[r²SCAN] tetragonal BaCu6Sn2 (P4/mmm): zz component of the Ba electric-field-gradient tensor in its principal axis system = -0.25 ×10²¹ V/m², (V_xx − V_yy)/V_zz at the Ba site = 0.00, magnitude of the Ba quadrupole coupling constant = 1.44 MHz, max. NQR freq. (Ba) = 0.721 MHz, zz component of the Sn electric-field-gradient tensor in its principal axis system = 11.2 ×10²¹ V/m², (V_xx − V_yy)/V_zz at the Sn site = 0.00
[r²SCAN+rVV10] rhombohedral CdSnAsP (R3m): zz component of the Cd electric-field-gradient tensor in its principal axis system = 15.1 ×10²¹ V/m², (V_xx − V_yy)/V_zz at the Cd site = 0.00, zz component of the Sn electric-field-gradient tensor in its principal axis system = -12.7 ×10²¹ V/m², (V_xx − V_yy)/V_zz at the Sn site = 0.00, zz component of the As electric-field-gradient tensor in its principal axis system = -12.0 ×10²¹ V/m², (V_xx − V_yy)/V_zz at the As site = 0.00
[r²SCAN] Eu2Pt2In (C2/c): zz component of the Eu electric-field-gradient tensor in its principal axis system = 9.97 ×10²¹ V/m², (V_xx − V_yy)/V_zz at the Eu site = 0.99, magnitude of the Eu quadrupole coupling constant = 218 MHz, max. NQR freq. (Eu) = 57.7 MHz, zz component of the In electric-field-gradient tensor in its principal axis system = -6.19 ×10²¹ V/m², (V_xx − V_yy)/V_zz at the In site = 0.15
[r²SCAN] orthorhombic Mn3CoP2 (Pmc2_1): zz component of the Co electric-field-gradient tensor in its principal axis system = 2.22 ×10²¹ V/m², (V_xx − V_yy)/V_zz at the Co site = 0.07, magnitude of the Co quadrupole coupling constant = 22.5 MHz, max. NQR freq. (Co) = 4.82 MHz
[r²SCAN] tetragonal SrMg6Ga2 (P4/mmm): zz component of the Sr electric-field-gradient tensor in its principal axis system = 2.24 ×10²¹ V/m², (V_xx − V_yy)/V_zz at the Sr site = 0.00, magnitude of the Sr quadrupole coupling constant = 16.5 MHz, max. NQR freq. (Sr) = 2.76 MHz, zz component of the Ga electric-field-gradient tensor in its principal axis system = 2.03 ×10²¹ V/m², (V_xx − V_yy)/V_zz at the Ga site = 0.00
[r²SCAN] rhombohedral YPt4GaAl2 (R-3m): zz component of the Y electric-field-gradient tensor in its principal axis system = -0.52 ×10²¹ V/m², (V_xx − V_yy)/V_zz at the Y site = 0.00, zz component of the Ga electric-field-gradient tensor in its principal axis system = 0.05 ×10²¹ V/m², (V_xx − V_yy)/V_zz at the Ga site = 0.00, magnitude of the Ga quadrupole coupling constant = 0.203 MHz, max. NQR freq. (Ga) = 0.102 MHz
[r²SCAN] orthorhombic HfNbGa2 (Amm2): zz component of the Hf electric-field-gradient tensor in its principal axis system = 3.34 ×10²¹ V/m², (V_xx − V_yy)/V_zz at the Hf site = 0.43, magnitude of the Hf quadrupole coupling constant = 272 MHz, max. NQR freq. (Hf) = 57.3 MHz, zz component of the Nb electric-field-gradient tensor in its principal axis system = -2.28 ×10²¹ V/m², (V_xx − V_yy)/V_zz at the Nb site = 0.71
[r²SCAN] Cs2NaScH6 (Fm-3m): zz component of the Cs electric-field-gradient tensor in its principal axis system = 0.00 ×10²¹ V/m², zz component of the Na electric-field-gradient tensor in its principal axis system = 0.00 ×10²¹ V/m², zz component of the Sc electric-field-gradient tensor in its principal axis system = 0.00 ×10²¹ V/m², zz component of the H electric-field-gradient tensor in its principal axis system = 0.41 ×10²¹ V/m², (V_xx − V_yy)/V_zz at the H site = 0.00, magnitude of the H quadrupole coupling constant = 0.028 MHz